Task: estimate the r²SCAN on r²SCAN+rVV10 geometries result for a free-standing (001) film of 6 cation layers cut from anatase (I41/amd) TiO2 (2×2 cell, with 1 × (3 O replaced by 2 N) on each face per 57 Å² cell) (remark: not checked against measurements; these methods wrongly put other TiO2 phases below rutile).
Answer: energy relative to the bulk rutile (P42/mnm) phase and free NH3 and H2O at 0 K 684.0 meV per cation and E_bulk(parent crystal) − E_bulk(rutile, P42/mnm) -42.5 meV per cation